| compound | case | functional | remark | result |
|---|---|---|---|---|
| atomic H adsorbed on hydroxylated hexagonal La2O3(0001), with 10.0 OH per nm² | coverage of 0.83 nm⁻² | r2SCAN+rVV10 | a self-trapped state could be lower; distant slab atoms move, so it may depend on the cell's size; one of several forms of this termination; the surface is metastable, as it has a lower form | E$_{c}$^nl contribution to E$_{ads}$ -0.12 eV; adsorption ΔZPE 0.31 eV; highest harmonic ν̃ of the adsorbate 2766 1/cm |
| ClF$_{3}$ on an initially clean (100) surface of Si$_{0.5}$Ge$_{0.5}$ with tilted (buckled) dimers in a p(2×2) arrangement | coverage 0.82 per nm², reacted: split into Cl (on Ge) and 3 × F (on Si), 3 Cl-F bonds opened | r2SCAN+rVV10 | one random arrangement of the alloy | E$_{c}$^nl contribution to E$_{ads}$ -0.16 eV |
| HBr/monoclinic HfO$_{2}$(001) adsorption system, bare surface | coverage 0.95 per nm², reacted: split into Br (on Hf) and H (on O), 1 Br-H bond opened | r2SCAN+rVV10 | the surface is metastable, as it has a lower form | E$_{c}$^nl contribution to E$_{ads}$ -0.22 eV |
| atomic Br on beta-Si$_{3}$N$_{4}$(0001) with 6.0 NH$_{2}$/nm² and 6.0 NH/nm² | coverage of 0.67 nm⁻² | r2SCAN+rVV10 | a self-trapped state could be lower; the gap nearly closes, so it's sensitive to the cell and method | E$_{c}$^nl contribution to E$_{ads}$ -0.14 eV; adsorption ΔZPE 0.01 eV |
| HF adsorbed on bare Ti(0001) | coverage 0.84 per nm², reacted: split into F (on Ti) and H (on Ti), 1 F-H bond opened | r2SCAN+rVV10 | the slab's magnetism is unchecked; the slab's magnetism is probably much exaggerated | E$_{c}$^nl contribution to E$_{ads}$ -0.10 eV |
| N,N-dimethylsilylamine adsorbed on clean Rh(111) | coverage 1.01 per nm², reacted: split into SiC2H6N (on Rh) and 3 × H (on Rh), 3 Si-H bonds opened | r2SCAN+rVV10 | - | E$_{c}$^nl contribution to E$_{ads}$ -0.49 eV |
| Cl$_{2}$ adsorbed at the bare (100) facet of TiN | coverage 0.86 per nm², reacted: split into 2 × Cl (on Ti), 1 Cl-Cl bond opened | r2SCAN+rVV10 | - | E$_{c}$^nl contribution to E$_{ads}$ -0.22 eV |
| atomic Cl adsorbed on Ge(111), with one Cl on each top Ge atom | coverage of 0.80 nm⁻² | r2SCAN+rVV10 | a self-trapped state could be lower; the gap nearly closes, so it's sensitive to the cell and method; a bond of the surface opens | E$_{c}$^nl contribution to E$_{ads}$ -0.17 eV; adsorption ΔZPE 0.04 eV; highest harmonic ν̃ of the adsorbate 383 1/cm |
| trisilylamine adsorbed on bare Ir(111) | coverage 0.98 per nm², reacted: split into Si3NH3 (on Ir) and 6 × H (on Ir), 6 Si-H bonds opened | r2SCAN+rVV10 | - | E$_{c}$^nl contribution to E$_{ads}$ -0.91 eV |
| F$_{2}$ on a Si(100)-(2×1) slab whose dimers each hold one NH$_{2}$ and one H, with all NH$_{2}$ on the same side of the row | coverage 0.85 per nm², reacted: split into 2 × F (on Si), 1 F-F bond opened | r2SCAN+rVV10 | - | E$_{c}$^nl contribution to E$_{ads}$ -0.12 eV |
| TMA on the clean Co(0001) surface | coverage 1.19 per nm², reacted: split into AlCH3 (on Co) and 2 × CH3 (on Co), 2 Al-C bonds opened | r2SCAN+rVV10 | - | E$_{c}$^nl contribution to E$_{ads}$ -0.60 eV |
| adsorbed F$_{2}$ on bare Cu(111) | coverage 1.14 per nm², reacted: split into 2 × F (on Cu), 1 F-F bond opened | r2SCAN+rVV10 | - | E$_{c}$^nl contribution to E$_{ads}$ -0.16 eV |
| HCl adsorbed on GaN(10-10), with one OH on each top Ga and one H on each top N | coverage 1.01 per nm², reacted: split into Cl (unbound) and H (on O), 1 Cl-H bond opened | r2SCAN+rVV10 | - | E$_{c}$^nl contribution to E$_{ads}$ -0.16 eV |
| HBr on the wurtzite ZnO(10$\bar{1}$0) facet, hydroxylated with 3.0 terminal and 3.0 bridging OH per nm² and carrying 3.0 H$_{2}$O per nm² | coverage 0.75 per nm², reacted: split into Br (unbound) and H (on O), 1 Br-H bond opened | r2SCAN+rVV10 | - | E$_{c}$^nl contribution to E$_{ads}$ -0.18 eV |
| Br$_{2}$ adsorbed at the bare (110) facet of RuAl | coverage 1.00 per nm², reacted: split into 2 × Br (on Ru), 1 Br-Br bond opened | r2SCAN+rVV10 | - | E$_{c}$^nl contribution to E$_{ads}$ -0.36 eV |
| atomic O adsorbed on bare β-Ga$_{2}$O$_{3}$(010) | coverage of 0.73 nm⁻² | r2SCAN+rVV10 | the gap nearly closes, so it's sensitive to the cell and method; the surface is metastable, as it has a lower form | E$_{c}$^nl contribution to E$_{ads}$ -0.06 eV; adsorption ΔZPE 0.06 eV; highest harmonic ν̃ of the adsorbate 516 1/cm |
| substrate-free MoS$_{2}$ monolayer with sulfur vacancies on 1/16 of its top-face S sites and adsorbed F$_{2}$ | coverage 0.72 per nm², reacted: split into 2 × F (on Mo), 1 F-F bond opened | r2SCAN+rVV10 | - | E$_{c}$^nl contribution to E$_{ads}$ -0.21 eV |
| PH$_{3}$ on the unhydroxylated, clean rutile SnO$_{2}$(110) slab | undissociated, 0.78 molecules/nm² | r2SCAN+rVV10 | electrons probably enter the slab's conduction band, so it's sensitive to the cell and method; a lower structure may have been missed | E$_{c}$^nl contribution to E$_{ads}$ -0.19 eV; adsorption ΔZPE 0.18 eV; highest harmonic ν̃ of the adsorbate 2530 1/cm |
| In(CH3)3* on clean NiAl(110) | coverage 1.08 per nm², reacted: split into InC2H6 (on Al and Ni) and CH3 (on Al and Ni), 1 In-C bond opened | r2SCAN+rVV10 | - | E$_{c}$^nl contribution to E$_{ads}$ -0.50 eV |
| MoOCl4 adsorbed on bare Mo(110) | coverage 0.89 per nm², reacted: split into MoOCl (on Mo) and 3 × Cl (on Mo), 3 Mo-Cl bonds opened | r2SCAN+rVV10 | - | E$_{c}$^nl contribution to E$_{ads}$ -0.91 eV |
| GeH4 adsorbed on Ru(0001), with a quarter layer of O in hcp hollows (2×2) | coverage 0.99 per nm², reacted: split into GeH3 (on Ru) and H (on Ru), 1 Ge-H bond opened | r2SCAN+rVV10 | - | E$_{c}$^nl contribution to E$_{ads}$ -0.37 eV |
| atomic H adsorbed on bare bixbyite In2O3(111) | coverage of 0.56 nm⁻² | r2SCAN+rVV10 | a self-trapped state could be lower; the gap nearly closes, so it's sensitive to the cell and method | E$_{c}$^nl contribution to E$_{ads}$ -0.06 eV; adsorption ΔZPE 0.31 eV; highest harmonic ν̃ of the adsorbate 3685 1/cm |
| adsorbed Cl$_{2}$ on bare W(110) | coverage 0.88 per nm², reacted: split into 2 × Cl (on W), 1 Cl-Cl bond opened | r2SCAN+rVV10 | - | E$_{c}$^nl contribution to E$_{ads}$ -0.37 eV |
| Me3Ga adsorbed on adsorbate-free Pd(111) | coverage 0.95 per nm², reacted: split into GaCH3 (on Pd) and 2 × CH3 (on Pd), 2 Ga-C bonds opened | r2SCAN+rVV10 | - | E$_{c}$^nl contribution to E$_{ads}$ -0.59 eV |
| XeF2 adsorbed on bare cubic TaN(100), distorted | coverage 0.65 per nm², reacted: split into Xe (on Ta) and 2 × F (on Ta), 2 Xe-F bonds opened | r2SCAN+rVV10 | the thin slab distorts; the surface is metastable, as it has a lower form | E$_{c}$^nl contribution to E$_{ads}$ -0.31 eV |
| SF$_{4}$ adsorbed on the clean C54 TiSi$_{2}$(001) surface | coverage 0.64 per nm², reacted: split into S (on Si and Ti), 3 × F (on Ti) and F (on Si and Ti), 4 S-F bonds opened | r2SCAN+rVV10 | the thin slab distorts; the surface is metastable, as it has a lower form | E$_{c}$^nl contribution to E$_{ads}$ -0.29 eV |